DFT results

1. PtCu$_{5}$TaTi in Pmm2: DFT (r2SCAN) mean density of states in a window of roughly ±0.2 eV centred on E$_{F}$ 0.666 states/eV per atom
2. AgAuMn in I4mm: DFT (LDA) mean density of states in a window of roughly ±0.2 eV centred on E$_{F}$ 0.335 states/eV per atom, mean magnitude of the group velocity on the Fermi surface 7.218 10⁵ m/s, electron spin polarization in an energy window around E$_{F}$ -10.47 %, largest local spin magnetic moment μ$_{spin}$ 3.580 μB
3. NiAs-type ScTe, -2.4% axial strain in the [11$\bar{2}$0] direction: MS1 mean density of states in a window of roughly ±0.2 eV centred on E$_{F}$ 0.736 states/eV per atom, mean magnitude of the group velocity on the Fermi surface 3.365 10⁵ m/s, uniaxial stress (+ tensile, − compressive) -1.490 GPa
4. Ag$_{2}$Hg$_{7}$ in P$\bar{3}$1m: rSCAN mean density of states in a window of roughly ±0.2 eV centred on E$_{F}$ 0.309 states/eV per atom